HSE gives AgCu3Cr4O12 (Im-3) a calculated band gap E_g of 0.00 eV.
r²SCAN predicts that Yb(SeO3)F (P21/c) has a linear pressure coefficient of E_g of 22.7 meV/GPa, a calculated ∂E_g/∂(ln V) of -1.52 eV, a calculated logarithmic volume derivative of the minimum direct bandgap of -1.44 eV, a d ln μ/d ln V of the magnetic moment μ of 0.01 and a bulk modulus of 66.8 GPa.
r2SCAN+rVV10 predicts that C8H14O10S2 (P21) has an E_above_hull of 223 meV atom⁻¹, a cohesive energy of 4.41 eV per atom and a mass per unit volume of 1.79 g/cm^3.
r²SCAN predicts that Am3O3S (R-3) has an unsigned on-site spin magnetic moment (Am, w/ SOC) of 5.36 μ_B and a total spin moment M_spin with spin–orbit coupling (SOC) of 18.51 μB per formula unit.
r2SCAN+U gives La2MgWO6 (P-1) a mean Bader charge on lanthanum atoms of 2.13 e, a mean Bader charge on magnesium atoms of 1.76 e, a mean Bader charge on tungsten atoms of 2.43 e and a mean Bader charge on oxygen atoms of -1.41 e.
r²SCAN gives YNiZnSi2 (yttrium nickel zinc silicide) (I-4m2) a mean Bader charge on yttrium atoms of 1.68 e, a mean Bader charge on nickel atoms of -0.49 e, a mean Bader charge on zinc atoms of 0.02 e and a mean Bader charge on silicon atoms of -0.60 e.
r2SCAN+rVV10 gives C16H12N3O4Re (P-1) a first-neighbor distance r(H–C) of 1.08 Å, a first-neighbor distance r(C–O) of 1.16 Å, a first-neighbor distance r(N–C) of 1.34 Å and a first-neighbor distance r(Re–C) of 1.91 Å.
r²SCAN gives the V-Cr-Pt compound VCrPt6 (P4/mmm) a distance between nearest platinum atoms of 2.73 Å, a first-neighbor distance r(V–Pt) of 2.73 Å and a first-neighbor distance r(Cr–Pt) of 2.75 Å.